Fe₂CoMn₃ in P2/m, no. 10, (010) plane strained biaxially by -1% by CHGNet 0.3.0 (machine-learned potential) → E_strained − E_unstrained 1.912 meV/atom, mean in-plane stress (negative in compression) -2.827 GPa